3C-silicon carbide [F-43m], Si vacancy, 3C polytype, charge +1, spin 1/2, about C2v symmetry, nucleus: C with 4 Si at 1.89 to 1.90 Å, 5.43 Å from the atom with the most spin, mean of 4 alike
functional: HSE06
remark: a lower, rearranged state exists; the state is in doubt; may be spin-contaminated
isotropic ¹³C hyperfine coupling constant: -9.06 MHz
¹³C anisotropic hyperfine parameter b (A∥ = a + 2b): -1.48 MHz
Voronoi spin population of the atom: -0.012 electrons
spin-up minus spin-down s occupation in the atom's PAW sphere: -0.001 electrons
atomic p spin population ρ$_p$ (PAW sphere): -0.006 electrons